Computed values

We ran r2SCAN on hafnium zirconium oxide (HfZrO₄) (P2/c) and found that its first-step mass gain due to Si uptake is 16.8 %.